Computed values

Q: What does PBE give for orthorhombic nickel germanide in Pnma?
A: The formation energy is -0.26 eV per atom.